omeiite (OsAs₂) in Pnnm, no. 58 by MACE-MPA-0 (machine-learned potential) (remark: without LO-TO splitting) => maximum zone-center phonon frequency (no LO-TO splitting) 297 cm⁻¹
SnCuO2 in P4mm, at 4 GPa by PBE+D3 => density of states N(E) averaged over approximately EF ± 0.2 eV 0.487 states/eV per atom, ⟨vF⟩ 3.318 10⁵ m/s